Simulation summary

When Pt on Al's site in wurtzite AlN [P63mc] (charge +2, spin 1/2, about Cs symmetry, nucleus: Al with 4 N at 1.86 to 1.90 Å, 3.23 Å from the atom with the most spin, mean of 2 alike) is calculated with HSE06, the ²⁷Al C_Q is 5.84 MHz, the asymmetry parameter of the electric-field-gradient (EFG) tensor is 0.50, the integrated spin magnetization in the atom's Voronoi volume is 0.011 electrons, the site-projected net spin of p character (PAW sphere) is 0.002 electrons and the atomic d spin population ρ_d (PAW sphere) is 0.004 electrons. We ran PBEsol on HSE06 geometries on a rhenium-for-aluminum substitution (Re_Al) in α-Al2O3 (charge +2, spin 1, about C1 symmetry, nucleus: Al with 6 O at 1.81 to 2.05 Å, 2.9 Å from the atom with the most spin) and found that its ²⁷Al C_Q is -3.52 MHz and its integrated spin magnetization in the atom's Voronoi volume is 0.006 electrons.